Simulation summary

NbMoO4 (#109) | DFT-r2SCAN | V/N 11.4 Å³/atom
Mg3Ti4Co4Cu3Sb7 (#146) | DFT-r2SCAN | crystal density 6.85 g/cc | cohesive energy (E_coh) 3.87 eV per atom